Simulation summary

[harmonic transition-state theory on r2SCAN+rVV10//rev-vdW-DF2] reaction Ir(acac)(CO)2* → Ir(CH3C(O)CC(CH3)O)(CO)2* + H* on Ir(111) precovered with 7.4 O per nm², 1.61 nm² cell, acac: acetylacetonate (remark: the same calculation in rev-vdW-DF2 missed its lab check on clean surfaces' barriers; may be too fast, as any rise to the separated fragments isn't counted): log10 of the forward rate constant in s⁻¹ (200 °C) = 2.3, log10 of the forward rate constant in s⁻¹ (300 °C) = 4.1, log10 of the forward rate constant in s⁻¹ (400 °C) = 5.3, log10 of the reaction probability per collision from the gas (300 °C, if the layer doesn't block it) = 0.0
[r2SCAN+rVV10] α-cristobalite SiO2(101) with 4.9 single silanols per nm², surface O atom (bonded to Si, and to Si of the adsorbate; 0.1 Å above the adsorbate-free surface's top heavy atom) beside the adsorbed product of the step O-H* + SiHCl3 → O-SiHCl2* + HCl, coverage 0.61 per nm² (remark: the product may have lower forms): bond length O-Si = 1.63 Å, bond length O-Si (to the adsorbate) = 1.60 Å
[hybrid DFT (HSE06)] HfO₂/InP(001) stack (In-terminated substrate), O atom (bonded to 1 Hf at 2.02 Å and 2 In at 2.08 to 2.19 Å; 0.3 Å into the amorphous HfO2 from the interface) in a stack (remark: one small model of the interface): intrinsic-atomic-orbital (IAO) charge of O (ground state) = -0.80 e
[transition-state theory on rev-vdW-DF2//r2SCAN+rVV10] clean (110) facet of Mo, reaction MoO2Br2 → MoO2Br* + Br* at a full inhibitor layer of acetic acid (bound by AcOH → C2H3O* + O* + ½ H2; 3.9 per nm²), less one molecule per cell,, supercell area 1.54 nm², p_gas = 10 Pa (remark: not checked against measurements; an unconfirmed saddle; the product can fall back, so it assumes a further step that takes 1 s; with estimated vibrations): log10 of the net rate per site in s⁻¹, ignoring competing reactions (250 °C) = 2.6, log10 of the net rate per site in s⁻¹, ignoring competing reactions (400 °C) = 2.0, log10 of the net rate per site in s⁻¹, ignoring competing reactions (550 °C) = 1.7
[transition-state theory on HSE06-D3(BJ)//r2SCAN+rVV10] amorphous Si3N4 with 4.3 NH2 and 4.3 NH per nm², reaction Ru(PhEt)(Et-chd) → Ru(PhEt)* + Et-chd (Ru(PhEt)(Et-chd) = (1-ethyl-1,4-cyclohexadiene)(ethylbenzene)ruthenium) at a full inhibitor layer of acetylacetone (enol) (bound by Hacac + NH2* → C5H7O2* + NH3; 3.4 per nm²), less one molecule per cell,, 1.16 nm² cell, gas at 10 Pa (remark: not checked against measurements; from a constrained structure, not a true saddle; its edge-sharing tetrahedra may be unusually reactive; its electronic state is in doubt; one patch of a glass that a learned potential made; the slab has a lower form; with estimated vibrations): log10 of the net rate per site in s⁻¹, ignoring competing reactions (150 °C) = -22.9, log10 of the net rate per site in s⁻¹, ignoring competing reactions (250 °C) = -17.5, log10 of the net rate per site in s⁻¹, ignoring competing reactions (350 °C) = -13.9
[optB88-vdW//r2SCAN+rVV10] Si₀.₅Ge₀.₅(100)-(2×1):H (1 H per dimer atom), reaction Si-H* + aniline → Si-NHPh* + H2, 1.22 nm² supercell (remark: not checked against measurements; one random arrangement of the alloy): reaction energy (from the separated reactants to the adsorbed products) = -0.65 eV, reaction energy (from the separated reactants to the separated products) = -0.57 eV, desorption energy of the gaseous product = 0.08 eV
[ωB97X-D3(BJ)] gaseous Co(CO)(NO)(OH2), name: aqua(carbonyl)(nitrosyl)cobalt: Co-C distance = 1.789 Å, Co-N distance = 1.715 Å, Co-O distance (center to ligand) = 2.086 Å, C-Co-N angle = 123 degrees, C-Co-O angle = 108 degrees, N-Co-O angle = 128 degrees
[ωB97M-V//ωB97X-D3(BJ)] gas-phase dissociative electron attachment e⁻ + SnMe(SiH3) → SnMe⁻ + SiH3 (remark: not checked against measurements): thermochemical threshold energy at 0 K = 1.38 eV
[transition-state theory on HSE06-D3(BJ)//r2SCAN+rVV10] amorphous Al₂O₃ with 7.2×10¹⁴ OH/cm², MoOF4 adsorbed on a full inhibitor layer of (dimethylamino)trimethylsilane (bound by SiMe3(NMe2) + H* → SiC3H9* + C2H7N; 2.7 per nm²), less one molecule per cell,, supercell area 1.11 nm², p_gas = 10 Pa (remark: not checked against measurements; one patch of a glass that a learned potential made; the slab has a lower form; with estimated vibrations): log10 of the equilibrium fractional coverage by the intact molecule, ignoring reactions (400 °C) = -2.6
[rev-vdW-DF2//r2SCAN+rVV10] clean strained Si(001)-(2×1), ε∥ = +1.5%, neutral Sn atom on Si's site, 2.44 nm² surface cell (remark: r2SCAN+rVV10 missed its lab check): segregation energy from the ninth atomic layer to the top atomic layer (negative if favourable) = -1.00 eV, segregation energy from the ninth atomic layer to the second atomic layer (negative if favourable) = -0.33 eV, segregation energy from the ninth atomic layer to the third atomic layer (between the dimer rows) (negative if favourable) = -0.34 eV, segregation energy from the ninth atomic layer to the fourth atomic layer (between the dimer rows) (negative if favourable) = -0.24 eV, segregation energy from the ninth atomic layer to the fourth atomic layer (under a dimer row) (negative if favourable) = 0.12 eV, segregation energy from the ninth atomic layer to the sixth atomic layer (negative if favourable) = -0.02 eV
[r2SCAN ΔSCF] C (space group Fd3̄m), H-B pair (Hᵢ–B_C), charge 0, atom: B with 1 H at 1.19 Å and 4 C at 1.53 to 1.87 Å, part of the defect (remark: such values missed their lab check, which had only other elements): core-level B 1s binding-energy shift (relative to B on C's site at charge -1) = 2.75 eV, initial-state part of the B 1s shift (relative to B on C's site at charge -1) = 2.78 eV, final-state (screening) part of the B 1s shift (relative to B on C's site at charge -1) = -0.03 eV
[r2SCAN+rVV10] CoCp2 adsorbed on bare cubic TaN(100), distorted, coverage 0.65 per nm², intact (remark: the program warned about an electronic state; partly dissociated, with a bond stretched by over 18%; the thin slab distorts; the surface is metastable, as it has a lower form): shortest bond from adsorbate C to surface Ta = 2.36 Å, shortest bond from adsorbate Co to surface Ta = 2.46 Å, shortest bond from adsorbate Co to surface N = 1.98 Å, largest change in Co-C bond length on adsorption = 1.842 Å, largest change in C-C bond length on adsorption = 0.084 Å, largest change in C-H bond length on adsorption = 0.015 Å